DFT results

With HSE06 hybrid DFT, we obtain for B on Si's site in α-quartz SiO2 [P3221] (charge 0, spin 1/2, about C1 symmetry, nucleus: O with 1 Si at 1.66 Å, with the most spin) a ¹⁷O Fermi contact term of -39.4 MHz, an anisotropic ¹⁷O hyperfine coupling constant b (A∥ = a + 2b) of -135 MHz, a ¹⁷O quadrupole coupling constant of -15.7 MHz, an asymmetry parameter of the electric-field-gradient (EFG) tensor of 0.48, a spin-up minus spin-down electron count in the atom's Voronoi cell of 0.929 electrons and an atomic s spin population ρ$_{s}$ (PAW sphere) of 0.012 electrons.
With harmonic transition-state theory on optB88-vdW//rev-vdW-DF2, we obtain for CH$_{3}$C(ads) → CH$_{2}$C(ads) + H(ads) on Si-terminated TaSi$_{2}$(10$\bar{1}$2) (remark: the same calculation in rev-vdW-DF2 missed its lab check on barriers) a log10 of the rate constant of the forward reaction in s⁻¹ at 200 °C of 4.8, a log10 of the rate constant of the forward reaction in s⁻¹ at 300 °C of 6.2, a log10 of the rate constant of the forward reaction in s⁻¹ at 400 °C of 7.2 and a log10 of the reverse rate constant in s⁻¹ at 300 °C, per site at unit coverages of 7.2.
With DD-PBE0 on r2SCAN geometries, we obtain for Ru_i in amorphous MgSiO$_{3}$ (charge q = +1, average of all cells) (remark: not checked against measurements; a learned potential made the glass; a lower path may be missing) a migration barrier over 10 Å from the lowest-energy site of 2.00 eV.
With r2SCAN meta-GGA, we obtain for the intrinsic-type stacking fault on the (111) plane of boron nitride [F$\bar{4}$3m] (in-plane biaxial strain of −2% (negative = compressive), periodic array with 48 Å spacing) (remark: not checked against measurements) a computed bandgap of the fault-free crystal of 4.979 eV.
Calculations on the aqueous equilibrium [B(OH)4]⁻ + C2H2O4 ⇌ [B(C2O4)(OH)2]⁻ + 2 H2O (ligand, in any protonation state: oxalate) with ωB97M-V/SMD//B3LYP-D4 with no outer waters (remark: not checked against measurements, and ωB97M-V/SMD's mean absolute error on binding constants is 8.1 log units) yield a logarithm of the equilibrium constant (log_10 K) at 25 °C of 15.4 and a Δ$_{r}$G° at 25 °C of -87.9 kJ/mol.
With scalar-relativistic CCSD(T), we obtain for an isolated pair of neutral Ar and La atoms (lowest electronic state found, head-on collision, by centre-of-mass energy) (remark: not checked against measurements) a minimum internuclear distance at a collision energy of 1 eV of 2.507 angstrom, a minimum internuclear distance at a collision energy of 10 eV of 1.841 angstrom, a minimum internuclear distance at a collision energy of 30 eV of 1.511 angstrom, a minimum internuclear distance at a collision energy of 100 eV of 1.164 angstrom, a minimum internuclear distance at a collision energy of 300 eV of 0.868 angstrom and a minimum internuclear distance at a collision energy of 1000 eV of 0.599 angstrom.
With HSE06 on r2SCAN+rVV10 geometries, we obtain for magnesium-doped ZrO$_{2}$ in the polar Pca2_1 phase, Mg on 3.12% of cation sites with compensating V_O on 1.56% of O sites ((111)-oriented film at +2% epitaxial strain, biaxial, one Zr$_{31}$MgO$_{63}$ special quasirandom structure, uniform switching through the Pbcm phase, oxygen ions passing through the cation planes) a computed band gap E$_{g}$ (at the transition state) of 4.9 eV.
With r2SCAN meta-GGA, we obtain for oxygen vacancy (V_O) in amorphous indium gallium zinc oxide with In:Ga:Zn = 5:1:6 (mean over O sites coordinated by 2 In and 2 Zn) (remark: a learned potential made the glass; not checked against measurements) a relative site energy versus the average O site (q = +2) of -0.10 eV.
With r2SCAN meta-GGA, we obtain for GaAs (F-43m) at 6.25% Be occupancy of the Ga site (1.4×10²¹ Be atoms per cm³) (neutral dopants arranged periodically, fixed undoped r2SCAN cell, without spin-orbit interaction) (remark: not checked against measurements) a computed undoped host band gap of 0.925 eV.
With HSE06 hybrid DFT, we obtain for C on the O site ($\mathrm{C_{O}}$) in cubic perovskite strontium titanate a d$_{NN}$(C–O) at q = +4 of 1.28 angstrom, a magnitude of the C displacement from its lattice site for defect charge +4 of 1.07 angstrom, a d$_{NN}$(C–Ti) at q = -2 of 1.86 angstrom and a magnitude of the C displacement from its lattice site for defect charge -2 of 0.15 angstrom.
With r2SCAN-D4//rev-vdW-DF2, we obtain for solid Al2Cu2(OtBu)8 (1 formula unit per primitive cell of the P$\bar{1}$ molecular crystal) (remark: the same calculation in rev-vdW-DF2 missed its lab check on differences between like compounds; the crystal's bond lengths may be wrong, to judge by measurements) a sublimation energy at 0 K without ZPE of 150.8 kJ/mol, an estimated sublimation enthalpy ΔH$_{sub}$ at 298 K (static ΔE$_{sub}$ − 2RT) of 145.9 kJ/mol and a D4 dispersion contribution to the static sublimation energy of 117.3 kJ/mol.
With r2SCAN meta-GGA, we obtain for boron substituting for silicon at the Σ3 (112)[1$\bar{1}$0] symmetric tilt grain boundary in fluorite CoSi$_{2}$ (on a Si site at a distance of 0.8 Å from the grain boundary plane, 1 solute atom per 1.04 nm² of boundary) (remark: not checked against measurements) a segregation energy relative to a substitutional site in bulk CoSi$_{2}$ (negative = favorable segregation) of -0.65 eV.
With RPBE//rev-vdW-DF2, we obtain for SiHCl$_{3}$* → SiHCl$_{2}$* + Cl* on Cu(111) (remark: the reactant is unbound in this method, so this means little) an intrinsic activation energy of the surface step, from the adsorbed reactant of 1.17 eV.
Calculations on a 6-atom Ir cluster on Co(0001) (unreacted with the surface) with r2SCAN+rVV10 (remark: this method missed its lab check; a larger cell may hold a lower, longer shape) yield an energy of the heaped or upright form less the flat-lying form of 1.52 eV.
Calculations on a free-standing (001) slab of polar orthorhombic (Pca21) HfO$_{2}$ with 2 cation layers (polar axis [001], coverage of 2 H$_{2}$O per 26 Å² on each face, with 1 H⁺ per 26 Å² shifted from the positive face to the negative face) with r2SCAN+rVV10 (remark: the same calculation in HSE06 missed its lab check; sensitive to the arrangement of H; the k-mesh can miss a band edge) yield a bulk-based ionization potential (IP) of the positive polar face of 6.03 eV and an IE from the bulk valence band edge (P⁻ face) of 6.18 eV.
With HSE06 hybrid DFT, we obtain for a trivalent silicon defect (bonded to two Si and one O) capped with F near the (001) Si/SiO$_{2}$ interface (1.3 Å from interface 1 on the Si side) (remark: one site in one model) a spin-only total magnetic moment of the supercell, charge state 0 of 0.00 μB, a nearest-neighbour distance of the F atom (F–Si), q = 0 of 1.595 angstrom and an IAO partial charge on F (charge state 0) of -0.54 e.
With PBEsol ΔSCF on r2SCAN+rVV10 geometries, we obtain for an N atom (in C6H18HfN3; bonded to 2 C and Hf; accepting an H bond from O; one of 3 alike) of the adsorbed product of the step O-H* + Hf(NMe2)4 → O-Hf(NMe2)3* + HNMe2 on hydroxylated (111) surface of bixbyite-type In$_{2}$O$_{3}$ with a bridging OH coverage of 3.4 nm⁻² (at a coverage of 0.56/nm²) (remark: not checked against measurements; the product may have lower forms) a N 1s core-electron binding energy shift (ΔCEBE) relative to N coordinated by 2 C and one Hf in the free TDMAH molecule of -1.10 eV.
Calculations on hydrogen interstitial defect in a-In-Ga-O, In/Ga = 3/1 (-1 charge state, OH with O bonded to In×3 (2.08/2.17/2.18 Å), d(H···O) = 1.32 Å to the next O) with r2SCAN meta-GGA (remark: a learned potential made the glass; this method's wavenumbers just missed their lab check) yield a harmonic O-H stretching frequency of 2022 cm^-1, a R_O-H of 1.058 angstrom and a H Bader charge of 0.63 e.
With rev-vdW-DF2, we obtain for the reaction Ru(dmbd)(CO)3* → Ru(CO)3* + dmbd* on Ru(10-15) (dmbd: 2,3-dimethylbutadiene) (remark: this method missed its lab check; the path may rise further; it probably has a faster way to split; only an estimate, as no saddle converged) an intrinsic activation energy of the surface step, from the adsorbed reactant of 0.89 eV and a transition-state energy relative to the gas-phase reactant of -3.22 eV.
Calculations on gaseous LaCl2Br (name: bromodichlorolanthanum) with ωB97X-D3(BJ) yield a distance from central La to ligand Cl of 2.591 angstrom, a La-Br internuclear distance of 2.736 angstrom, a minimum Br-La-Cl angle of 119 deg, a maximum bond angle θ(Br-La-Cl) of 120 deg and a chlorine–lanthanum–chlorine angle of 119 deg.
Calculations on a suspended (100)-oriented film, 0.65 nm in thickness, of titanium monosilicide [Pnma] (8 atomic layers thick, Ti surface and Si subsurface layers on each side, 0.86 Å apart before relaxation) with r2SCAN meta-GGA yield a density of states at the Fermi level of 0.172 states/(eV atom).
With HSE06 hybrid DFT, we obtain for Mg on Al's site in alpha-Al2O3 [R-3c] (charge +1, spin 1, about C1 symmetry, nucleus: Al with 6 O at 1.82 to 1.98 Å, 1.87 Å from the atom with the most spin) a ²⁷Al nuclear quadrupole coupling constant (NQCC) of -2.38 MHz, an asymmetry parameter of the electric-field-gradient (EFG) tensor of 0.17, a spin-up minus spin-down electron count in the atom's Voronoi cell of -0.008 electrons, an atomic s spin population ρ$_{s}$ (PAW sphere) of -0.003 electrons, a site-projected net spin of p character (PAW sphere) of -0.005 electrons and a d contribution to the site's PAW-sphere spin magnetisation of -0.002 electrons.
Calculations on the gas-phase reaction Hf(CH3O)3Cp + B(OH)(OSiH3)2 → Hf(OB(OSiH3)2)(CH3O)3 + CpH (second reactant: a molecular model of boron's hydroxyl; surface modeled: silica) with ωB97X-D3(BJ) yield a Hf–C interatomic distance for the bond that reacts in the first reactant of 2.51 angstrom, a Mayer's bond order for the reacting hafnium-carbon bond in the first-listed reactant of 1.56, a Hirshfeld charge q_Hf in reactant 1 of 0.73 e, a length of the reacting H–O bond in the second reactant of 0.96 angstrom and a Mayer bond order (MBO) of the reactive H–O bond in the second reactant of 0.91.
With PBEsol on r2SCAN geometries, we obtain for Ga on the Ti site ($\mathrm{Ga_{Ti}}$) in titanium disilicide [Fddd] (chemical potentials bounded by the elemental phases or spontaneous vacancy formation, competing compounds not considered) (remark: not checked against measurements) a Ga impurity formation energy in the Ti-rich limit, referenced to bulk Ga of 3.84 eV and a Ga impurity formation energy in the Si-rich limit, referenced to bulk Ga of 1.84 eV.